Crystal & System & Functional & Nearest-neighbor distance from adsorbate Ir to surface Ir [angstrom] & Nearest-neighbour C_ads–Ir_surf distance [angstrom] & Largest Ir-C bond length inside the adsorbate [angstrom] & Largest C-C bond length inside the adsorbate [angstrom] \\
\hline
Ir(cod)Cp adsorbed on Ir(211) precovered with 7.7 NH per nm² & 1.82 nm² cell, cod: 1,5-cyclooctadiene & rev-vdW-DF2 & 2.64 & 2.11 & 2.23 & 1.55 \\